Simulation summary

[r2SCAN] Li4PtN2 [Immm]: net magnetic moment = 0.00 μB/atom